Calculated properties

- TiNi2Al [P63/mmc], neutral Ti-on-Ni antisite, 32-atom cell: r2SCAN density of states within about 0.4 eV of the Fermi energy 0.637 states/eV per atom
- Sn$_{2}$Pd$_{4}$La [P4$_{2}$/mnm], (100) surface, 8.0 Å thin film: PBEsol mean NN distance 2.692 Å, separation of the film's two opposite outermost atomic planes 6.300 Å, minimum interatomic distance 2.627 Å
- WCrFeAl [F-43m], (110) surface, 8.3 Å film: r2SCAN (remark: doubtful) density of states within about 0.2 eV of the Fermi energy 0.502 states/eV per atom, spin polarisation in the vicinity of the Fermi level -36.52 %, largest on-site spin moment 3.332 μB
- CdInBr$_{3}$ [Pnma], (010) surface, 8.1 Å thin film: LDA E$_{vac}$ − E$_{CBM}$ 3.41 eV
- In$_{6}$N$_{5}$As [P31m]: PBE0 calculated maximum gap around the Fermi energy 0.979 eV, calculated highest occupied to lowest unoccupied eigenvalue gap 0.979 eV
- MoTa$_{2}$HfC$_{3}$ [Cm]: HSE06 calculated band-gap energy 0.00 eV
- A15 V3Pd [Pm-3n], Mo substituting for V, 4.17% Mo: r2SCAN+D3(BJ) density of states within about 0.4 eV of the Fermi energy 1.243 states/eV per atom
- In$_{3}$Pt$_{2}$Ca$_{3}$ [P31m], Pt-site Pd, 1-in-6 replacement: r2SCAN unit-cell parameter a 7.474 Å, lattice parameter c 4.029 Å, average distance from the dopant site to its 9 nearest neighbors 2.987 Å, ΔV$_{atom}$/V$_{atom}$ -0.011 %
- Ga$_{4}$AuPd$_{3}$Ca$_{2}$ [C222], Ga-site Sn (site 2 of 3), 1-in-12 replacement: PBEsol (remark: doubtful: the k-mesh, or the interpolation on it, may be too coarse) unit-cell parameter a 5.938 Å, lattice constant b 5.931 Å, lattice parameter c 10.79 Å
- HfPd2In [P4/mmm], (110) surface, 4.7 Å film: HSE06 (remark: doubtful) density of states within about 0.2 eV of the Fermi energy 0.636 states/eV per atom
- Pd4AuIn [C2/m]: MVS density of states within about 0.2 eV of the Fermi energy 0.373 states/eV per atom
- Hf$_{6}$Sb$_{2}$As [P-62m]: r2SCAN average volume per atom 20.9 Å³/atom
- Ga$_{3}$VHf$_{4}$ [I4/mcm], (100) surface, 10.4 Å thin film: r2SCAN mean NN distance 2.702 Å, separation of the film's two opposite outermost atomic planes 9.555 Å, minimum interatomic distance 2.583 Å
- Ca6S5 [C2/m], (010) surface, 17.9 Å film: HISS E$_{vac}$ − E$_{CBM}$ 1.96 eV
- Sr2AuCu [P21/m], Hf substituting for Sr (next to 3 Au and 4 Cu), 1 in 16: HSE06 density of states within about 0.4 eV of the Fermi energy 0.488 states/eV per atom
- SnZrSe$_{4}$ [I-4], Sn-site Nb, 1-in-5 replacement: r2SCAN+D3(BJ)-ATM calculated maximum gap around the Fermi energy 1.319 eV, calculated highest occupied to lowest unoccupied eigenvalue gap 0.000 eV
- Ga$_{2}$Mg$_{2}$S$_{2}$Se$_{3}$ [P-3m1]: r2SCAN+D3(BJ) m$_{e}$* 0.17 m₀
- LaPdP [P63/mmc], Ag substituting for Pd, 1 in 8: optB88-vdW (remark: doubtful) density of states within about 0.4 eV of the Fermi energy 0.510 states/eV per atom
- ordered La$_{2}$S$_{0.5}$Se$_{2.5}$ [Immm], neutral La vacancy (next to 6 Se), 30 atoms/cell: B1WC (remark: doubtful) total magnetization of the cell 0.003 μB, largest on-site spin moment 0.001 μB
- Sn$_{2}$AgAuCo [P3m1]: PBEsol (remark: without LO-TO splitting) ω$_{max}$(Γ) 203 cm^-1
- V$_{2}$Nb$_{2}$Ta$_{3}$N$_{7}$ [P3m1], Nb-site Sn (site 1 of 2), 12.5% Sn substitution: HSE06 calculated highest occupied to lowest unoccupied eigenvalue gap 0.000 eV
- Cd$_{2}$Cu$_{9}$Ca [P4/mbm], (100) surface, 12.4 Å thin film: HISS work function Φ 4.29 eV
- BiInRh [F-43m], Rh-site Fe, 1-in-8 replacement: PET-OMat-S (machine-learned potential) substitutional energy 1.55 eV
- AuSrSbTe$_{3}$ [P2$_{1}$/m], (010) surface, 6.6 Å thin film: mTASK E$_{vac}$ − E$_{CBM}$ 3.07 eV
- Bi2Ti2O7 [C2/m], (110) surface, 5.6 Å film: SevenNet-0 (machine-learned potential) γ$_{surf}$ 0.57 J/m2
- Sc$_{4}$CNO$_{2}$ [I4/mmm], (100) surface, 11.2 Å thin film: r2SCAN mean NN distance 2.198 Å, separation of the film's two opposite outermost atomic planes 9.164 Å, minimum interatomic distance 2.145 Å
- PdFeZr$_{2}$ [P4/mmm], (110) surface, 9.0 Å thin film: PET-OMat-S (machine-learned potential) γ$_{surf}$ 1.35 J/m2
- Ga$_{2}$InAs$_{3}$ [P1], neutral As vacancy (site 3 of 4), vs. pure elements, 36 atoms/cell: HSE06 (remark: doubtful: it includes the strain energy of another functional's geometry) formation energy 3.42 eV
- In2Al3P2As3 [C2], neutral P interstitial, 30-atom cell, from the pure elements: HSE06 formation energy 2.98 eV
- CuPtZr$_{4}$ [I422], (100) surface, 6.6 Å thin film: r2SCAN mean NN distance 2.715 Å, separation of the film's two opposite outermost atomic planes 4.881 Å, minimum interatomic distance 2.641 Å
- SnPd$_{8}$ [I4/mmm]: r2SCAN average volume per atom 15.4 Å³/atom
- zinc-blende ZnS [F-43m], Ni substituting for Zn, 1 in 16: PBEsol substitutional energy 1.91 eV